compound & case & theory & remark & ε_∞,aa & high-frequency dielectric constant along b & ε_∞ along c \\
\hline
RP-phase Sr4Ti3O10 & (001) film at +0.5% biaxial strain, space group Cmce, the ideal Ruddlesden-Popper cell's axes a ≤ b & DFT-LDA & the same calculation in PBEsol on the r2SCAN+rVV10 structure missed its lab check; its symmetry isn't settled & 5.75 & 5.75 & 5.55 \\
periodic stack of TiO2 and SiO2 (100) layers sharing one rutile lattice & layer thicknesses of 3 and 1 cation planes, stress-free P2/m structure, axes labeled as in ideal rutile & DFT-LDA & the same calculation in PBEsol on the r2SCAN+rVV10 structure missed its lab check & 6.13 & 6.17 & 7.77 \\